{"compound": "monoclinic As1 Cl5", "space_group": "C2/m, no. 12", "system": "2 GPa", "method": "evGW0@r²SCAN", "calculated energy gap [eV]": 3.33}
{"compound": "monoclinic Hf1 S7 Sn3 Te1", "space_group": "Pm, no. 6", "method": "r²SCAN+D3(BJ)", "calculated energy gap [eV]": 0.00}
{"compound": "trigonal Al1 Cl6 Cs1 Hg1", "space_group": "P312, no. 149", "method": "r²SCAN", "formation energy from the elements [eV atom⁻¹]": -1.55}
{"compound": "Ni2CuAl", "space_group": "P4/mmm", "method": "r²SCAN", "lowest optical phonon frequency at Γ (imaginary shown as negative) [1/cm]": 184.7}
{"compound": "monoclinic Cr1 I1 O6 Tl1", "space_group": "C2, no. 5", "system": "120° spin spiral", "method": "Hartree-Fock", "net magnetization [μB per atom]": 0.00}
{"compound": "trigonal Pd12 Sc3 Ti1", "space_group": "P-3m1, no. 164", "method": "SevenNet-0 (machine-learned potential)", "single-crystal elastic constant C44 [GPa]": 23.56, "VRH Poisson's ratio": 0.397, "speed of sound (longitudinal, polycrystalline) [km s⁻¹]": 4.429, "polycrystalline transverse sound velocity [km s⁻¹]": 1.834, "ΘD (elastic) [K]": 245.5}
{"compound": "K4IrS4", "space_group": "C2/m", "method": "GGA-PBEsol", "remark": "not the ground state", "speed of sound (longitudinal, polycrystalline) [km s⁻¹]": 3.322, "polycrystalline transverse sound velocity [km s⁻¹]": 1.791, "ΘD (elastic) [K]": 196.0}
{"compound": "GaTlF6", "space_group": "R-3", "method": "GGA-PBEsol", "electron effective mass [m0]": 0.55}
{"compound": "tetragonal Ni1 P2 Si1", "space_group": "P-4m2, no. 115", "method": "GAM", "lowest optical phonon frequency at Γ (imaginary shown as negative) [1/cm]": 165.2}
{"compound": "tetragonal Ca1 Co1 Mo1 O6 Sr1", "space_group": "I-4, no. 82", "method": "SevenNet-l3i5 (machine-learned potential)", "V/N [Å³/atom]": 12.4}
{"compound": "tetragonal Cr3 Rh4", "space_group": "I4/mmm, no. 139", "method": "LAK", "remark": "doubtful: it includes the strain energy of another functional's geometry", "formation energy from the elements [eV atom⁻¹]": 0.30}
{"compound": "orthorhombic Co2 Fe1 Pd3", "space_group": "Pmm2, no. 25", "system": "under uniaxial strain of -1.5% in the [001] direction, other dimensions fixed", "method": "EAM (force field)", "energy difference ΔE with respect to the unstrained lattice [meV atom⁻¹]": 2.663, "σ (uniaxial, tension positive) [GPa]": -4.386}
{"compound": "orthorhombic Ge1 Se2", "space_group": "Pbcn, no. 60", "method": "WC", "calculated energy gap [eV]": 0.00, "measured": "Ge1 Se2 (amorphous): optical gap 2.25 eV"}
{"compound": "tetragonal ordered In0.4Ga0.2Al0.4As", "space_group": "I-4m2, no. 119", "method": "mBEEF", "calculated energy gap [eV]": 0.98}
{"compound": "tetragonal Au1 O2 Rb5 Se1", "space_group": "P4/mmm, no. 123", "method": "evGW0@r²SCAN", "calculated energy gap [eV]": 2.67}
{"compound": "monoclinic ordered Sc0.625Ga0.375N", "space_group": "P2/m, no. 10", "method": "RPA@r²SCAN", "formation energy from the elements [eV atom⁻¹]": -1.33}